{"formula": "AlB2-type yttrium diboride", "case": "Nb_Y, 1 in 18", "xc": "DFT (r2SCAN)", "lattice parameter a [Å]": 3.283, "c lattice constant [Å]": 3.838, "doped-site bond distance d_avg, averaged over the 12 nearest neighbours [Å]": 2.628, "volumetric strain based on volume per atom [%]": -1.667}
{"formula": "TiSn3S8", "sg": "P3m1, #156", "case": "N_S (site 6 of 8), 1 in 24", "xc": "HSE06+D3(BJ)", "computed largest gap near EF [eV]": 1.405, "computed HOMO-LUMO gap [eV]": 1.405, "total spin magnetic moment of the cell [μB]": 1, "maximum site-projected spin moment [μB]": 0.595}
{"formula": "InAl3As2Sb2", "sg": "P3m1, #156", "case": "(11-20) surface, 8.5 Å film", "xc": "optB88-vdW", "computed direct gap Eg,dir [eV]": 1.311}
{"formula": "Sc3Rh2In4", "sg": "P-6", "case": "Al substituting for In (12-fold site), 1 in 12", "xc": "r2SCAN+SOC", "remark": "doubtful: it includes the strain energy of another functional's geometry", "substitution energy E_sub [eV]": -0.29}
{"formula": "WAs2 (tungsten diarsenide)", "sg": "Cmc21, #36", "case": "(110) surface, 12.6 Å film", "xc": "DFT (r2SCAN)", "surface energy σ [J m⁻²]": 1.80}
{"formula": "Ta3Pd", "sg": "Pm-3n", "xc": "DFT (r2SCAN)", "lattice parameter a [Å]": 5.165}
{"formula": "MgY6Ru5", "sg": "C2/m, #12", "case": "Pd_Ru (site 3 of 3), 1 in 10", "xc": "r2SCAN+rVV10", "density of states within about 0.4 eV of the Fermi energy [states/eV per atom]": 0.525}
{"formula": "Cu3AsS4", "sg": "P-43m", "case": "Pb substituting for Cu, 1 in 12", "xc": "DFT (PBEsol)", "density of states within about 0.4 eV of the Fermi energy [states/eV per atom]": 0.432}